Within rev-vdW-DF2, Ti ad-cluster of 2 atoms on Si(111) with full H termination, one H to each top Si atom (putative global minimum, including any reaction with the surface) (remark: the same calculation in r2SCAN+rVV10 missed its lab check; it reacts with the surface, and a lower structure may well be missing) is found to have a binding energy per atom relative to isolated adatoms (positive = bound) of 0.56 eV.
Within RPBE, Rh(111)-supported Nb2 cluster (putative global minimum, unreacted with the surface) (remark: the same calculation in r2SCAN+rVV10 missed its lab check) is found to have a binding energy per atom relative to isolated adatoms (positive = bound) of -0.18 eV, an energy to remove one atom from the cluster as an isolated adatom of -0.35 eV, a formation energy per atom with respect to bulk metal of 0.19 eV and a per-atom atomization energy of the supported cluster, to free atoms and the bare surface of 6.20 eV.
Within r2SCAN+rVV10, Ti(0001)-supported Fe4 cluster (putative global minimum, unreacted with the surface) (remark: this method missed its lab check; the slab's magnetism may be an artefact; its magnetic state differs between methods) is found to have a binding energy per atom relative to isolated adatoms (positive = bound) of 0.36 eV, a formation energy per atom with respect to bulk metal of 0.62 eV, a per-atom atomization energy of the supported cluster, to free atoms and the bare surface of 4.27 eV and an energy required to break up into separate 2- and 2-atom clusters on the surface of 0.58 eV.
a 4-atom Fe cluster on bare rutile TiO2(110) (lowest form found, unreacted with the surface) was studied in HSE06+D3(BJ)//r2SCAN+rVV10 (remark: the same calculation in r2SCAN+rVV10 missed its lab check; the program warned about an electronic state; depends on the slab's thickness), where its binding energy per atom relative to isolated adatoms (positive = bound) equals 0.29 eV, its per-atom atomization energy of the supported cluster, to free atoms and the bare surface equals 2.34 eV and its energy required to break up into separate 2- and 2-atom clusters on the surface equals -0.64 eV.
Zn_5 supported on β-Si₃N₄ (101̄0) with 4.5 NH₂ per nm² and 4.5 NH per nm² (putative global minimum, unreacted with the surface) was studied in rev-vdW-DF2 (remark: the same calculation in r2SCAN+rVV10 missed its lab check), where its binding energy per atom relative to isolated adatoms (positive = bound) equals 0.18 eV, its formation energy per atom with respect to bulk metal equals 0.73 eV, its per-atom atomization energy of the supported cluster, to free atoms and the bare surface equals 0.38 eV and its energy required to break up into separate 3- and 2-atom clusters on the surface equals 0.72 eV.
a 2-atom Nb cluster on monolayer WS2 (lowest form found, unreacted with the surface) was studied in DFT (PBEsol) (remark: the same calculation in r2SCAN+rVV10 missed its lab check; the intact adatom is only metastable), where its binding energy per atom relative to isolated adatoms (positive = bound) equals 1.44 eV and its energy to remove one atom from the cluster as an isolated adatom equals 2.87 eV.
Within DFT (PBEsol), Re_3 on bare Ge(100)-p(2×2) with tilted (buckled) dimers (putative global minimum, including any reaction with the surface) (remark: the same calculation in r2SCAN+rVV10 missed its lab check; an atom lies within the surface; may include a change of the surface itself; the lowest form lies wholly beneath the top layer; it reacts with the surface, and a lower structure may well be missing) is found to have a binding energy per atom relative to isolated adatoms (positive = bound) of 0.12 eV.
Within rev-vdW-DF2, a 3-atom Mn cluster on bare GaAs(110) (lowest form found, unreacted with the surface) (remark: the same calculation in r2SCAN+rVV10 missed its lab check; an atom lies within the surface; rests on an intact structure that is metastable against reacting with the surface) is found to have a binding energy per atom relative to isolated adatoms (positive = bound) of 0.33 eV and a per-atom atomization energy of the supported cluster, to free atoms and the bare surface of 2.47 eV.
the clean α-MoO₃(010) surface with an adsorbed Co_3 cluster (putative global minimum, unreacted with the surface) was studied in DFT (PBEsol) (remark: the same calculation in r2SCAN+rVV10 missed its lab check; an atom lies within the surface; includes the cost of raising sunken adatoms to the surface), where its binding energy per atom relative to isolated adatoms (positive = bound) equals -0.50 eV.
a 4-atom In cluster on TiN(111), with a full layer of F in the places of the next N (lowest form found, unreacted with the surface) was studied in RPBE (remark: the same calculation in r2SCAN+rVV10 missed its lab check; an idealized termination), where its binding energy per atom relative to isolated adatoms (positive = bound) equals 0.38 eV, its per-atom atomization energy of the supported cluster, to free atoms and the bare surface equals 1.12 eV and its energy required to break up into separate 2- and 2-atom clusters on the surface equals 1.35 eV.
Within rev-vdW-DF2, Al_5/ML-MoSe₂ (ML = monolayer) (putative global minimum, unreacted with the surface) (remark: the same calculation in r2SCAN+rVV10 missed its lab check) is found to have a binding energy per atom relative to isolated adatoms (positive = bound) of 0.68 eV, an energy to remove one atom from the cluster as an isolated adatom of 0.81 eV, a formation energy per atom with respect to bulk metal of 1.30 eV, a per-atom atomization energy of the supported cluster, to free atoms and the bare surface of 2.04 eV and an energy required to break up into separate 3- and 2-atom clusters on the surface of 1.90 eV.
Within RPBE, Mg_3 on clean TaC(100) (putative global minimum, unreacted with the surface) (remark: the same calculation in r2SCAN+rVV10 missed its lab check) is found to have a binding energy per atom relative to isolated adatoms (positive = bound) of 0.46 eV, an energy to remove one atom from the cluster as an isolated adatom of 0.75 eV, a formation energy per atom with respect to bulk metal of 0.21 eV and a per-atom atomization energy of the supported cluster, to free atoms and the bare surface of 1.12 eV.
Within r2SCAN+rVV10, a 2-atom Mn cluster on Cu(100) (lowest form found, unreacted with the surface) (remark: this method missed its lab check) is found to have a binding energy per atom relative to isolated adatoms (positive = bound) of 0.15 eV, an energy to remove one atom from the cluster as an isolated adatom of 0.29 eV and a per-atom atomization energy of the supported cluster, to free atoms and the bare surface of 2.97 eV.
a 6-atom W cluster on the bare m-ZrO₂(1̄11) surface (putative global minimum, unreacted with the surface) was studied in r2SCAN+rVV10 (remark: this method missed its lab check; rests on an intact structure that is metastable against reacting with the surface), where its binding energy per atom relative to isolated adatoms (positive = bound) equals 3.04 eV, its energy to remove one atom from the cluster as an isolated adatom equals 3.79 eV, its formation energy per atom with respect to bulk metal equals 2.87 eV, its per-atom atomization energy of the supported cluster, to free atoms and the bare surface equals 5.48 eV, its energy required to break up into separate 4- and 2-atom clusters on the surface equals 4.50 eV and its energy required to break up into separate 3- and 3-atom clusters on the surface equals 4.99 eV.
a 4-atom Co cluster on bare CoSi2(111), ending in a Si-Co-Si trilayer (lowest form found, unreacted with the surface) was studied in RPBE (remark: the same calculation in r2SCAN+rVV10 missed its lab check; the flat form isn't level), where its binding energy per atom relative to isolated adatoms (positive = bound) equals -0.35 eV, its energy to remove one atom from the cluster as an isolated adatom equals 0.06 eV, its formation energy per atom with respect to bulk metal equals -0.17 eV, its per-atom atomization energy of the supported cluster, to free atoms and the bare surface equals 4.52 eV and its energy required to break up into separate 2- and 2-atom clusters on the surface equals 1.64 eV.
Within rev-vdW-DF2, a supported Re cluster of 4 atoms on α-SiO₂(101) (cristobalite) with 4.9 single SiOH/nm² (putative global minimum, unreacted with the surface) (remark: the same calculation in r2SCAN+rVV10 missed its lab check; may include a change of the surface itself; rests on an intact structure that is metastable against reacting with the surface; the flat form isn't level) is found to have a binding energy per atom relative to isolated adatoms (positive = bound) of 3.64 eV, an energy to remove one atom from the cluster as an isolated adatom of 5.61 eV, a formation energy per atom with respect to bulk metal of 4.18 eV, a per-atom atomization energy of the supported cluster, to free atoms and the bare surface of 3.90 eV and an energy required to break up into separate 2- and 2-atom clusters on the surface of 5.18 eV.